First-principles data

Task: estimate the r²SCAN with semicore states result for a Zn atom (bonded to 3 O at 1.84 to 1.99 Å) in amorphous InGaZnO4 of low density (4.75 g/cm³) (defect-free, quenched sample 6) (remark: such values missed their lab check; a learned potential made the glass).
Answer: C_Q(⁶⁷Zn) 52.8 MHz